Simulation summary

Calculations on carbon at the aluminum position complexed with magnesium at the aluminum position in α-Al₂O₃ (charge +1, spin 1/2, about C1 symmetry, nucleus: Al with 6 O at 1.86 to 1.96 Å, 1.91 Å from the atom with the most spin) with r2SCAN on HSE06 geometries yield an aluminum-27 nuclear quadrupole coupling eQV_zz/h of 1.85 MHz and a Voronoi spin population of the atom of -0.006 electrons.